First-principles data

HSE06 on r²SCAN geometries run on low-density amorphous structure of InGaZnO4 at 5.53 grams per cubic centimetre, O atom (bonded to 2 In, 1 Ga and 1 Zn; 3.98 Å from the defect) at interstitial H (charge +1; as a hydroxyl; nearest metals Ga at 2.3 Å, In at 2.8 Å, In at 2.9 Å, In at 3.2 Å and In at 3.3 Å) (remark: such values missed their lab check; a learned potential made the glass) finished: NQCC C_Q for ¹⁷O = -2.18 MHz